According to DFT-r2SCAN, a neutral In vacancy in In3SnO6 (R-3) (In-rich) has an unrelaxed E_form of 0.89 eV.
At the r2SCAN+rVV10 level, a neutral Ge vacancy in RbYGeSe3 (P21/m) (Ge-rich) shows an unrelaxed E_form of 2.48 eV and a ΔM_tot of 0.0 μ_B.
At the r2SCAN+rVV10 level, a neutral missing N atom (v_N) in monoclinic C4H8N2O3 (No. 14) (Wyckoff position 4e at (0.12, 0.59, 0.34), N-rich limit) shows an unrelaxed E_form of 7.47 eV and a ΔM_tot of 1 μ_B.
According to DFT-r2SCAN, a neutral missing Sr atom (v_Sr) in monoclinic Ba6Sr2Mg (No. 12) (Sr-rich conditions) (remark: ends as Mg on Sr's site beside a vacancy of Mg) has an unrelaxed E_form of 1.22 eV and a ΔM_tot of 0.9 μ_B.
According to DFT-r2SCAN, a neutral missing O atom (v_O) in triclinic Sr4Hf3ZrO12 (No. 2) (2i site at (0.43, 0.48, 0.75), O-rich conditions) has an unrelaxed E_form of 7.17 eV and a ΔM_tot of 0.0 μ_B.
According to DFT-r2SCAN, a neutral missing Dy atom (v_Dy) in cubic Dy3Ni6Al2 (No. 229) (Dy-rich conditions) has an unrelaxed E_form of 3.52 eV.
According to DFT-r2SCAN, a neutral missing Mg atom (v_Mg) in rhombohedral CaMg3(CO3)4 (No. 155) (Mg-rich conditions) has an unrelaxed E_form of 10.45 eV and a ΔM_tot of 2 μ_B.
At the DFT-r2SCAN level, a neutral Rh vacancy in RhSn (P213) (Rh-rich) shows an unrelaxed E_form of 1.10 eV and a ΔM_tot of 0.0 μ_B.
According to DFT-r2SCAN, a neutral missing vanadium atom (Va_V) in brannerite-type magnesium metavanadate (V-rich conditions) has an unrelaxed E_form of 16.86 eV and a ΔM_tot of 1 μ_B.
At the DFT-r2SCAN level, a neutral missing Ge atom (v_Ge) in cubic BaPdGe (No. 198) (Ge-rich conditions) shows an unrelaxed E_form of 2.85 eV and a ΔM_tot of 0.0 μ_B.
At the r2SCAN+rVV10 level, a neutral missing In atom (v_In) in epsilon-indium monoselenide (No. 187) (Wyckoff position 2h (1/3, 2/3, 0.42), In-rich limit) shows an unrelaxed E_form of 3.96 eV.
At the DFT-r2SCAN level, a neutral Ga vacancy in Heusler Co2MnGa (Fm-3m) (Ga-rich) (remark: ends as Co on Ga's site beside a vacancy of Co) shows an unrelaxed E_form of 4.46 eV and a ΔM_tot of 6.5 μ_B.
According to DFT-r2SCAN, a neutral missing Zn atom (v_Zn) in tetragonal BaPtZnSn2 (No. 129) (Zn-rich conditions) has an unrelaxed E_form of 0.74 eV and a ΔM_tot of 0.0 μ_B.
According to DFT-r2SCAN, a neutral missing Ni atom (v_Ni) in hexagonal Zr2Ni12P7 (No. 174) (Wyckoff position 3k (0.54, 0.11, 0.5), Ni-rich limit) has an unrelaxed E_form of 0.58 eV and a ΔM_tot of 0.0 μ_B.
According to r2SCAN+rVV10, a neutral missing As atom (v_As) in rhombohedral InAlAs2 (No. 160) (lattice site 3a (0 0 0.62), μ_As at the As-rich limit) has an unrelaxed E_form of 3.71 eV and a ΔM_tot of 1 μ_B.
According to DFT-r2SCAN, a neutral missing Cr atom (v_Cr) in monoclinic ZrCr5P3 (No. 11) (Wyckoff position 2e at (0.37, 0.25, 0.01), Cr-rich limit) has an unrelaxed E_form of 0.79 eV and a ΔM_tot of 2.7 μ_B.